Calculated properties

PBEsol gives HgCd5S3Te3 (Cm) ((001) plane strained biaxially by +0.8%) a calculated E_gap of 0.2 eV.
B1WC gives Mg3MoO6 (R3) a calculated E_gap of 3.9 eV.
HSE06+D3 predicts that C8H10 (P21/c) (at p = 1 GPa) has a calculated E_gap of 5.2 eV.
HSE06 gives intermetallic CoNi2Zn (P4/mmm) a calculated E_gap of 0.0 eV.